Relaxed structures from a DFT study of As on Ga's site in GaP (F-43m)

They can include metastable forms and reference structures, such as a clean host or a free molecule. Learned potentials proposed many of the starting structures, and made any amorphous part.

A periodic cell (AsGa127P128, charge +2), relaxed in HSE06:
256
Lattice="-10.9302 10.9302 10.9302 10.9302 -10.9302 10.9302 10.9302 10.9302 -10.9302" pbc="T T T"
Ga 10.873 8.173 -8.173
Ga 8.173 10.874 -8.173
P 6.826 6.826 -6.826
P 12.299 6.844 -6.844
P 9.56 9.561 -6.809
P 6.844 12.299 -6.844
Ga 5.458 5.458 -5.458
Ga 10.922 5.468 -5.468
Ga 5.468 10.922 -5.468
Ga 8.182 8.182 -5.445
P 6.828 4.095 -4.095
P 12.296 4.105 -4.105
P 4.095 6.828 -4.095
P 9.563 6.828 -4.094
P 6.828 9.563 -4.093
P 4.105 12.296 -4.105
Ga 5.471 2.727 -2.727
Ga 10.929 2.736 -2.736
Ga 16.375 2.748 -2.748
Ga 2.727 5.471 -2.727
Ga 8.194 5.46 -2.727
Ga 13.657 5.47 -2.736
Ga 5.46 8.195 -2.727
Ga 10.927 8.196 -2.725
Ga 2.736 10.929 -2.736
Ga 8.196 10.927 -2.725
Ga 5.47 13.657 -2.736
Ga 2.748 16.375 -2.748
P 1.357 1.358 -1.358
P 6.839 1.367 -1.367
P 12.293 1.368 -1.368
P 17.739 1.37 -1.37
P 4.086 4.086 -1.369
P 9.565 4.099 -1.366
P 15.024 4.102 -1.367
P 1.367 6.839 -1.367
P 6.825 6.825 -1.366
P 12.296 6.831 -1.365
P 4.099 9.565 -1.366
P 9.562 9.562 -1.363
P 1.368 12.293 -1.368
P 6.831 12.296 -1.365
P 4.102 15.024 -1.367
P 1.369 17.739 -1.37
As 0 0 0
Ga 5.49 0 0
Ga 10.93 0 0
Ga 16.37 0 0
Ga 8.205 2.734 0.003
Ga 13.655 2.734 -0.003
Ga 0 5.49 0
Ga 5.462 5.462 0.008
Ga 10.93 5.465 0
Ga 2.734 8.205 0.003
Ga 8.194 8.194 0.001
Ga 0 10.93 0
Ga 5.465 10.93 0
Ga 2.734 13.655 -0.003
Ga 0 16.37 0
Ga 2.757 2.757 0.057
P 1.358 -1.358 1.358
P 6.839 -1.367 1.367
P 12.293 -1.368 1.369
P 17.739 -1.37 1.37
P -1.358 1.358 1.358
P 4.121 1.37 1.37
P 9.567 1.368 1.368
P 15.021 1.367 1.367
P 1.369 4.122 1.37
P 6.836 4.102 1.367
P 12.295 4.099 1.366
P -1.367 6.839 1.367
P 4.102 6.837 1.367
P 9.564 6.831 1.365
P 1.368 9.567 1.369
P 6.831 9.564 1.365
P -1.369 12.293 1.368
P 4.099 12.295 1.366
P 1.367 15.021 1.367
P -1.37 17.739 1.37
Ga 5.471 -2.727 2.727
Ga 10.929 -2.736 2.736
Ga 16.375 -2.748 2.748
Ga 8.205 0.003 2.734
Ga 13.655 -0.003 2.734
Ga 5.485 2.748 2.748
Ga 10.931 2.736 2.736
Ga 16.389 2.727 2.727
Ga -2.727 5.471 2.727
Ga 2.748 5.485 2.748
Ga 8.203 5.47 2.736
Ga 13.666 5.46 2.727
Ga 0.003 8.205 2.734
Ga 5.47 8.203 2.736
Ga 10.933 8.196 2.725
Ga -2.736 10.929 2.736
Ga 2.736 10.932 2.736
Ga 8.196 10.933 2.725
Ga -0.003 13.655 2.734
Ga 5.46 13.666 2.727
Ga -2.748 16.375 2.748
Ga 2.727 16.39 2.727
Ga 2.757 0.057 2.757
Ga 0.057 2.757 2.757
P 6.828 -4.095 4.095
P 12.296 -4.105 4.105
P 4.086 -1.369 4.086
P 9.565 -1.366 4.099
P 15.024 -1.367 4.102
P 1.369 1.37 4.122
P 6.836 1.367 4.102
P 12.295 1.366 4.099
P -1.369 4.086 4.087
P 4.104 4.104 4.104
P 9.564 4.105 4.105
P 15.032 4.095 4.095
P -4.096 6.828 4.095
P 1.367 6.837 4.102
P 6.835 6.835 4.103
P 12.297 6.828 4.094
P -1.366 9.565 4.099
P 4.105 9.565 4.105
P 9.563 9.564 4.091
P -4.105 12.296 4.105
P 1.366 12.295 4.099
P 6.828 12.297 4.094
P -1.367 15.024 4.102
P 4.095 15.033 4.095
Ga 5.458 -5.458 5.458
Ga 10.922 -5.468 5.468
Ga 2.727 -2.727 5.471
Ga 8.194 -2.727 5.46
Ga 13.657 -2.736 5.47
Ga 0 0 5.49
Ga 5.462 0.008 5.462
Ga 10.93 0 5.465
Ga -2.728 2.727 5.471
Ga 2.748 2.748 5.485
Ga 8.203 2.736 5.47
Ga 13.666 2.727 5.46
Ga -5.458 5.458 5.458
Ga 0.008 5.462 5.462
Ga 5.472 5.472 5.472
Ga 10.938 5.468 5.468
Ga -2.727 8.195 5.46
Ga 2.735 8.203 5.47
Ga 8.203 8.203 5.459
Ga -5.468 10.922 5.468
Ga 0 10.93 5.465
Ga 5.468 10.938 5.468
Ga -2.736 13.657 5.47
Ga 2.727 13.666 5.46
P 6.826 -6.826 6.826
P 12.299 -6.844 6.844
P 4.095 -4.095 6.828
P 9.563 -4.094 6.828
P 1.366 -1.367 6.839
P 6.825 -1.366 6.825
P 12.296 -1.365 6.831
P -1.367 1.367 6.839
P 4.102 1.367 6.837
P 9.564 1.365 6.831
P -4.096 4.095 6.828
P 1.367 4.102 6.837
P 6.835 4.102 6.835
P 12.297 4.094 6.828
P -6.826 6.826 6.826
P -1.366 6.825 6.825
P 4.102 6.835 6.835
P 9.561 6.844 6.844
P -4.094 9.563 6.828
P 1.365 9.564 6.831
P 6.844 9.561 6.844
P -6.844 12.299 6.844
P -1.365 12.296 6.831
P 4.093 12.297 6.828
Ga 10.873 -8.173 8.173
Ga 8.182 -5.445 8.182
Ga 5.46 -2.727 8.195
Ga 10.927 -2.725 8.196
Ga 2.734 0.003 8.205
Ga 8.194 0.001 8.194
Ga 0.003 2.734 8.205
Ga 5.47 2.736 8.203
Ga 10.933 2.725 8.196
Ga -2.727 5.46 8.195
Ga 2.735 5.47 8.203
Ga 8.203 5.459 8.203
Ga -5.445 8.182 8.182
Ga 0.001 8.194 8.194
Ga 5.459 8.203 8.203
Ga 10.987 8.173 8.173
Ga -8.173 10.874 8.173
Ga -2.725 10.927 8.196
Ga 2.725 10.933 8.196
Ga 8.173 10.987 8.173
P 9.56 -6.809 9.561
P 6.828 -4.094 9.563
P 4.099 -1.366 9.565
P 9.562 -1.363 9.562
P 1.368 1.368 9.567
P 6.831 1.365 9.564
P -1.366 4.099 9.565
P 4.105 4.105 9.565
P 9.563 4.091 9.564
P -4.094 6.828 9.563
P 1.365 6.831 9.564
P 6.844 6.844 9.561
P -6.809 9.561 9.561
P -1.363 9.562 9.562
P 4.091 9.563 9.564
P 9.572 9.572 9.573
Ga 8.173 -8.173 10.873
Ga 5.468 -5.468 10.922
Ga 2.736 -2.736 10.929
Ga 8.196 -2.725 10.927
Ga 0 0 10.93
Ga 5.465 0 10.93
Ga -2.736 2.736 10.929
Ga 2.736 2.736 10.932
Ga 8.196 2.725 10.933
Ga -5.468 5.468 10.922
Ga 0 5.465 10.93
Ga 5.468 5.468 10.938
Ga -8.173 8.173 10.873
Ga -2.725 8.196 10.927
Ga 2.725 8.196 10.933
Ga 8.173 8.173 10.987
P 6.843 -6.844 12.3
P 4.105 -4.105 12.296
P 1.368 -1.368 12.293
P 6.831 -1.365 12.296
P -1.369 1.368 12.293
P 4.099 1.366 12.295
P -4.105 4.105 12.296
P 1.366 4.099 12.295
P 6.828 4.094 12.297
P -6.844 6.844 12.299
P -1.365 6.831 12.296
P 4.093 6.828 12.297
Ga 5.47 -2.736 13.657
Ga 2.734 -0.003 13.655
Ga -0.003 2.734 13.655
Ga 5.46 2.727 13.666
Ga -2.736 5.47 13.658
Ga 2.727 5.46 13.666
P 4.102 -1.367 15.024
P 1.367 1.367 15.021
P -1.367 4.102 15.024
P 4.095 4.095 15.033
Ga 2.748 -2.748 16.375
Ga 0 0 16.37
Ga -2.748 2.748 16.375
Ga 2.727 2.727 16.39
P 1.37 -1.37 17.739
P -1.37 1.37 17.739

A periodic cell (AsGa127P128, charge +1, net moment 1 μB), relaxed in HSE06:
256
Lattice="-10.9302 10.9302 10.9302 10.9302 -10.9302 10.9302 10.9302 10.9302 -10.9302" pbc="T T T"
Ga 10.901 8.174 -8.174
Ga 8.173 10.902 -8.173
P 6.829 6.829 -6.829
P 12.299 6.83 -6.829
P 9.562 9.562 -6.819
P 6.829 12.299 -6.829
Ga 5.461 5.462 -5.462
Ga 10.926 5.461 -5.461
Ga 8.189 8.19 -5.454
Ga 5.461 10.927 -5.461
P 6.831 4.098 -4.098
P 12.296 4.099 -4.099
P 4.097 6.831 -4.098
P 9.563 6.83 -4.096
P 6.829 9.564 -4.096
P 4.098 12.296 -4.098
Ga 5.469 2.731 -2.731
Ga 10.929 2.732 -2.732
Ga 16.384 2.741 -2.741
Ga 2.73 5.47 -2.731
Ga 8.196 5.463 -2.73
Ga 13.66 5.467 -2.733
Ga 5.463 8.197 -2.73
Ga 10.928 8.197 -2.729
Ga 2.732 10.929 -2.732
Ga 8.196 10.929 -2.729
Ga 5.467 13.66 -2.733
Ga 2.74 16.384 -2.741
P 1.406 1.405 -1.406
P 6.835 1.367 -1.367
P 12.295 1.366 -1.366
P 17.749 1.368 -1.368
P 4.1 4.101 -1.369
P 9.564 4.099 -1.366
P 15.026 4.101 -1.366
P 1.366 6.835 -1.367
P 6.831 6.832 -1.366
P 12.296 6.832 -1.366
P 4.098 9.565 -1.366
P 9.563 9.564 -1.365
P 1.366 12.295 -1.366
P 6.831 12.296 -1.366
P 4.1 15.026 -1.366
P 1.368 17.749 -1.368
As -0.001 0 0.001
Ga 5.478 0 0
Ga 10.93 0 0
Ga 16.382 0 0
Ga 8.201 2.734 0.002
Ga 13.659 2.734 -0.002
Ga 2.756 2.756 0.03
Ga 0 5.479 0
Ga 5.468 5.469 0.004
Ga 10.93 5.465 0
Ga 2.733 8.201 0.002
Ga 8.197 8.198 0.001
Ga 0 10.93 0
Ga 5.465 10.93 0
Ga 2.733 13.659 -0.002
Ga 0 16.382 0
P 1.407 -1.407 1.406
P 6.835 -1.367 1.367
P 12.295 -1.366 1.367
P 17.749 -1.368 1.368
P -1.408 1.409 1.408
P 4.111 1.368 1.368
P 9.565 1.366 1.366
P 15.025 1.367 1.367
P 1.368 4.111 1.368
P 6.834 4.101 1.367
P 12.296 4.099 1.366
P -1.367 6.835 1.367
P 4.1 6.834 1.367
P 9.564 6.832 1.366
P 1.366 9.565 1.366
P 6.831 9.564 1.366
P -1.367 12.295 1.367
P 4.098 12.296 1.366
P 1.366 15.025 1.367
P -1.368 17.75 1.368
Ga 5.469 -2.731 2.731
Ga 10.929 -2.732 2.732
Ga 16.384 -2.74 2.741
Ga 8.201 0.002 2.734
Ga 13.659 -0.002 2.734
Ga 5.476 2.741 2.741
Ga 10.931 2.732 2.732
Ga 16.39 2.731 2.731
Ga -2.731 5.47 2.731
Ga 2.74 5.476 2.741
Ga 8.2 5.467 2.734
Ga 13.663 5.463 2.73
Ga 0.001 8.201 2.734
Ga 5.467 8.201 2.734
Ga 10.932 8.197 2.729
Ga -2.733 10.929 2.732
Ga 2.732 10.931 2.732
Ga 8.196 10.932 2.729
Ga -0.002 13.659 2.734
Ga 5.463 13.664 2.73
Ga -2.741 16.385 2.741
Ga 2.731 16.391 2.731
Ga 2.756 0.029 2.757
Ga 0.028 2.757 2.757
P 6.831 -4.098 4.098
P 12.296 -4.099 4.099
P 4.101 -1.369 4.101
P 9.564 -1.366 4.099
P 15.026 -1.366 4.101
P 1.368 1.368 4.111
P 6.834 1.367 4.101
P 12.296 1.366 4.099
P -1.369 4.102 4.102
P 4.101 4.102 4.102
P 9.564 4.098 4.098
P 15.029 4.098 4.098
P -4.098 6.831 4.098
P 1.366 6.834 4.101
P 6.832 6.833 4.099
P 12.296 6.829 4.096
P -1.366 9.565 4.099
P 4.098 9.564 4.099
P 9.563 9.564 4.095
P -4.099 12.296 4.099
P 1.366 12.296 4.099
P 6.829 12.297 4.096
P -1.367 15.026 4.101
P 4.097 15.03 4.098
Ga 5.461 -5.462 5.462
Ga 10.926 -5.461 5.461
Ga 2.731 -2.731 5.47
Ga 8.197 -2.73 5.463
Ga 13.66 -2.733 5.467
Ga 0 0 5.479
Ga 5.469 0.004 5.469
Ga 10.93 0 5.465
Ga -2.731 2.731 5.47
Ga 2.74 2.741 5.476
Ga 8.2 2.734 5.467
Ga 13.663 2.73 5.463
Ga -5.462 5.462 5.462
Ga 0.003 5.47 5.47
Ga 5.468 5.469 5.469
Ga 10.934 5.461 5.461
Ga -2.73 8.197 5.463
Ga 2.733 8.201 5.467
Ga 8.199 8.2 5.461
Ga -5.461 10.927 5.461
Ga 0 10.93 5.465
Ga 5.461 10.934 5.461
Ga -2.734 13.66 5.467
Ga 2.729 13.664 5.463
P 6.828 -6.829 6.829
P 12.299 -6.83 6.83
P 4.097 -4.098 6.831
P 9.563 -4.096 6.83
P 1.366 -1.367 6.835
P 6.831 -1.366 6.832
P 12.296 -1.366 6.832
P -1.367 1.367 6.835
P 4.1 1.367 6.834
P 9.564 1.366 6.832
P -4.098 4.098 6.831
P 1.366 4.101 6.834
P 6.832 4.099 6.833
P 12.296 4.096 6.83
P -6.829 6.829 6.829
P -1.367 6.832 6.832
P 4.099 6.833 6.833
P 9.561 6.829 6.829
P -4.096 9.564 6.83
P 1.365 9.564 6.832
P 6.829 9.561 6.829
P -6.83 12.299 6.829
P -1.366 12.296 6.832
P 4.096 12.297 6.83
Ga 10.9 -8.174 8.174
Ga 8.189 -5.454 8.19
Ga 5.463 -2.73 8.197
Ga 10.928 -2.729 8.197
Ga 2.733 0.002 8.201
Ga 8.198 0.001 8.198
Ga 0.001 2.734 8.201
Ga 5.467 2.734 8.201
Ga 10.932 2.729 8.197
Ga -2.73 5.463 8.197
Ga 2.733 5.467 8.201
Ga 8.199 5.461 8.2
Ga -5.454 8.189 8.189
Ga 0.001 8.198 8.198
Ga 5.46 8.2 8.2
Ga 10.959 8.173 8.173
Ga -8.174 10.901 8.173
Ga -2.729 10.929 8.197
Ga 2.729 10.932 8.197
Ga 8.173 10.959 8.174
P 9.524 9.524 9.523
P 9.561 -6.819 9.562
P 6.829 -4.096 9.564
P 4.098 -1.366 9.565
P 9.564 -1.365 9.564
P 1.366 1.366 9.565
P 6.831 1.366 9.564
P -1.366 4.099 9.565
P 4.098 4.099 9.564
P 9.563 4.095 9.564
P -4.096 6.829 9.564
P 1.365 6.832 9.564
P 6.829 6.83 9.561
P -6.819 9.562 9.562
P -1.365 9.564 9.564
P 4.095 9.564 9.564
Ga 8.172 -8.173 10.902
Ga 5.46 -5.461 10.927
Ga 2.732 -2.732 10.929
Ga 8.196 -2.729 10.929
Ga 0 0 10.93
Ga 5.465 0 10.93
Ga -2.733 2.732 10.929
Ga 2.732 2.732 10.931
Ga 8.196 2.729 10.932
Ga -5.461 5.461 10.927
Ga 0 5.465 10.93
Ga 5.461 5.461 10.934
Ga -8.173 8.173 10.901
Ga -2.729 8.197 10.929
Ga 2.729 8.197 10.932
Ga 8.174 8.174 10.959
P 6.828 -6.828 12.299
P 4.098 -4.098 12.297
P 1.366 -1.366 12.295
P 6.831 -1.366 12.296
P -1.367 1.366 12.295
P 4.098 1.366 12.296
P -4.099 4.098 12.297
P 1.366 4.099 12.296
P 6.829 4.096 12.297
P -6.829 6.829 12.299
P -1.366 6.832 12.296
P 4.096 6.83 12.297
Ga 5.467 -2.733 13.66
Ga 2.733 -0.002 13.659
Ga -0.002 2.734 13.659
Ga 5.463 2.73 13.664
Ga -2.734 5.467 13.66
Ga 2.729 5.463 13.664
P 4.1 -1.366 15.026
P 1.366 1.367 15.025
P -1.367 4.101 15.026
P 4.097 4.098 15.03
Ga 2.741 -2.741 16.384
Ga 0 0 16.382
Ga -2.741 2.741 16.384
Ga 2.73 2.731 16.391
P 1.368 -1.368 17.749
P -1.369 1.368 17.749

A periodic cell (AsGa127P128), relaxed in HSE06:
256
Lattice="-10.9302 10.9302 10.9302 10.9302 -10.9302 10.9302 10.9302 10.9302 -10.9302" pbc="T T T"
Ga 10.926 8.173 -8.173
Ga 8.173 10.926 -8.173
P 6.831 6.831 -6.831
P 12.298 6.815 -6.815
P 9.563 9.563 -6.828
P 6.815 12.298 -6.815
Ga 5.465 5.465 -5.465
Ga 10.93 5.454 -5.454
Ga 8.196 8.196 -5.462
Ga 5.454 10.931 -5.454
P 6.833 4.1 -4.099
P 12.297 4.092 -4.092
P 4.099 6.833 -4.099
P 9.564 6.83 -4.098
P 6.83 9.564 -4.098
P 4.091 12.297 -4.092
Ga 5.467 2.734 -2.734
Ga 10.93 2.728 -2.728
Ga 16.392 2.734 -2.734
Ga 2.733 5.467 -2.734
Ga 8.198 5.465 -2.732
Ga 13.662 5.465 -2.731
Ga 5.465 8.199 -2.732
Ga 10.93 8.197 -2.732
Ga 2.728 10.93 -2.728
Ga 8.197 10.93 -2.732
Ga 5.464 13.662 -2.731
Ga 2.734 16.392 -2.734
P 1.447 1.447 -1.447
P 6.831 1.367 -1.367
P 12.297 1.364 -1.364
P 17.758 1.367 -1.367
P 4.115 4.115 -1.368
P 9.564 4.098 -1.365
P 15.028 4.1 -1.366
P 1.366 6.832 -1.367
P 6.838 6.838 -1.366
P 12.296 6.832 -1.366
P 4.098 9.564 -1.365
P 9.566 9.566 -1.367
P 1.364 12.297 -1.364
P 6.832 12.296 -1.366
P 4.1 15.028 -1.366
P 1.367 17.759 -1.367
As 0 0 0
Ga 5.468 0 0
Ga 10.93 0 0
Ga 16.392 0 0
Ga 8.197 2.733 0
Ga 13.663 2.733 0
Ga 2.757 2.757 0.005
Ga 0 5.468 0
Ga 5.476 5.476 0
Ga 10.93 5.465 0
Ga 2.733 8.198 0
Ga 8.202 8.202 0.001
Ga 0 10.93 0
Ga 5.465 10.93 0
Ga 2.732 13.663 0
Ga 0 16.393 0
P 1.446 -1.447 1.447
P 6.831 -1.367 1.367
P 12.297 -1.364 1.364
P 17.758 -1.367 1.367
P -1.447 1.446 1.447
P 4.102 1.367 1.367
P 9.563 1.364 1.364
P 15.028 1.367 1.367
P 1.367 4.102 1.367
P 6.832 4.1 1.366
P 12.296 4.098 1.366
P -1.367 6.832 1.367
P 4.1 6.832 1.366
P 9.564 6.832 1.366
P 1.364 9.563 1.364
P 6.832 9.565 1.366
P -1.365 12.297 1.364
P 4.098 12.296 1.366
P 1.366 15.029 1.367
P -1.367 17.759 1.367
Ga 5.467 -2.734 2.734
Ga 10.93 -2.728 2.728
Ga 16.392 -2.734 2.734
Ga 8.197 0 2.733
Ga 13.663 0 2.733
Ga 5.468 2.734 2.734
Ga 10.93 2.728 2.728
Ga 16.393 2.734 2.734
Ga -2.734 5.467 2.734
Ga 2.734 5.468 2.734
Ga 8.198 5.465 2.732
Ga 13.662 5.465 2.732
Ga 0 8.198 2.733
Ga 5.464 8.198 2.732
Ga 10.93 8.197 2.733
Ga -2.729 10.93 2.728
Ga 2.728 10.931 2.728
Ga 8.197 10.93 2.733
Ga -0.001 13.663 2.733
Ga 5.465 13.662 2.732
Ga -2.734 16.392 2.734
Ga 2.733 16.393 2.734
Ga 2.757 0.004 2.757
Ga 0.004 2.757 2.757
P 6.833 -4.1 4.1
P 12.297 -4.092 4.092
P 4.115 -1.368 4.115
P 9.564 -1.366 4.099
P 15.028 -1.366 4.1
P 1.367 1.367 4.102
P 6.832 1.366 4.1
P 12.296 1.365 4.099
P -1.368 4.115 4.115
P 4.099 4.099 4.099
P 9.563 4.092 4.092
P 15.027 4.1 4.1
P -4.1 6.833 4.1
P 1.366 6.832 4.1
P 6.83 6.83 4.097
P 12.296 6.83 4.098
P -1.366 9.564 4.099
P 4.091 9.564 4.092
P 9.563 9.563 4.099
P -4.092 12.297 4.092
P 1.365 12.296 4.099
P 6.83 12.296 4.098
P -1.366 15.028 4.1
P 4.099 15.027 4.1
Ga 5.465 -5.465 5.465
Ga 10.93 -5.454 5.454
Ga 2.734 -2.734 5.468
Ga 8.198 -2.732 5.466
Ga 13.662 -2.732 5.465
Ga 0 0 5.468
Ga 5.476 0 5.476
Ga 10.93 0 5.465
Ga -2.734 2.734 5.468
Ga 2.734 2.734 5.468
Ga 8.198 2.732 5.465
Ga 13.662 2.732 5.466
Ga -5.465 5.465 5.465
Ga -0.001 5.476 5.476
Ga 5.465 5.465 5.465
Ga 10.93 5.454 5.454
Ga -2.732 8.199 5.466
Ga 2.731 8.198 5.465
Ga 8.196 8.196 5.463
Ga -5.454 10.931 5.454
Ga 0 10.93 5.465
Ga 5.454 10.93 5.454
Ga -2.732 13.662 5.465
Ga 2.731 13.662 5.466
P 6.831 -6.832 6.832
P 12.298 -6.816 6.816
P 4.099 -4.1 6.834
P 9.564 -4.098 6.83
P 1.366 -1.367 6.832
P 6.838 -1.367 6.839
P 12.296 -1.366 6.832
P -1.367 1.367 6.832
P 4.1 1.366 6.833
P 9.564 1.366 6.832
P -4.1 4.1 6.834
P 1.366 4.1 6.833
P 6.83 4.097 6.831
P 12.296 4.098 6.83
P -6.832 6.831 6.832
P -1.367 6.838 6.839
P 4.096 6.83 6.831
P 9.562 6.815 6.815
P -4.098 9.564 6.83
P 1.366 9.565 6.832
P 6.815 9.562 6.815
P -6.816 12.298 6.816
P -1.367 12.296 6.832
P 4.097 12.296 6.83
Ga 10.926 -8.173 8.173
Ga 8.196 -5.462 8.196
Ga 5.465 -2.732 8.199
Ga 10.93 -2.733 8.198
Ga 2.733 0 8.198
Ga 8.202 0 8.202
Ga 0 2.733 8.198
Ga 5.464 2.732 8.199
Ga 10.93 2.732 8.198
Ga -2.732 5.465 8.199
Ga 2.731 5.465 8.199
Ga 8.196 5.463 8.197
Ga -5.462 8.196 8.196
Ga 0 8.202 8.202
Ga 5.462 8.196 8.197
Ga 10.934 8.173 8.173
Ga -8.173 10.926 8.173
Ga -2.733 10.93 8.198
Ga 2.732 10.93 8.198
Ga 8.173 10.934 8.173
P 9.483 9.483 9.484
P 9.563 -6.829 9.563
P 6.83 -4.098 9.565
P 4.098 -1.366 9.564
P 9.566 -1.367 9.566
P 1.364 1.364 9.563
P 6.832 1.366 9.565
P -1.366 4.098 9.564
P 4.091 4.092 9.564
P 9.563 4.098 9.564
P -4.098 6.83 9.565
P 1.366 6.832 9.565
P 6.815 6.815 9.562
P -6.829 9.563 9.563
P -1.367 9.566 9.566
P 4.098 9.563 9.564
Ga 8.173 -8.173 10.927
Ga 5.454 -5.454 10.931
Ga 2.728 -2.728 10.93
Ga 8.197 -2.733 10.93
Ga 0 0 10.93
Ga 5.465 0 10.93
Ga -2.729 2.728 10.93
Ga 2.728 2.728 10.931
Ga 8.197 2.732 10.931
Ga -5.454 5.454 10.931
Ga 0 5.465 10.93
Ga 5.454 5.454 10.93
Ga -8.173 8.173 10.927
Ga -2.733 8.197 10.93
Ga 2.732 8.197 10.931
Ga 8.173 8.173 10.935
P 6.815 -6.815 12.299
P 4.091 -4.092 12.297
P 1.364 -1.364 12.298
P 6.832 -1.366 12.296
P -1.365 1.364 12.298
P 4.098 1.365 12.297
P -4.092 4.092 12.297
P 1.365 4.098 12.297
P 6.83 4.098 12.296
P -6.816 6.815 12.299
P -1.367 6.832 12.296
P 4.097 6.83 12.296
Ga 5.464 -2.732 13.662
Ga 2.733 0 13.663
Ga -0.001 2.733 13.663
Ga 5.465 2.732 13.662
Ga -2.732 5.465 13.662
Ga 2.731 5.465 13.662
P 4.1 -1.366 15.028
P 1.366 1.367 15.029
P -1.366 4.1 15.028
P 4.099 4.1 15.027
Ga 2.734 -2.734 16.392
Ga 0 0 16.393
Ga -2.734 2.734 16.392
Ga 2.733 2.734 16.393
P 1.367 -1.367 17.759
P -1.367 1.367 17.759
